crystal; space group; case; method; result
GdAgCu4; F-43m; Au replacing Cu, on 1 of 16 sublattice sites; DFT-HSE06; substitution energy E_sub -0.6 eV
AlGeO3; P-31m; -; DFT-PBEsol; cell volume per atom 12 Å³/atom